rMS-RPBEl predicts that Ac2SiI2 in P-3m1 (-1% biaxial strain in the (0001) plane) has a conduction-band effective mass of 0.32 m_e.